Simulation summary

At the r2SCAN level, a Ca substitutional on Ba (Ca_Ba) in GaZnBa (P6_3/mmc) (1-in-8 replacement) shows a substitutional energy of 0.14 eV.
At the HSE06 level, a Ga substitutional on Ge (Ga_Ge) (next to 1 S and 5 Te) in Ge6SSeTe4 (Pm) (1-in-24 replacement) shows a substitutional energy of -0.16 eV.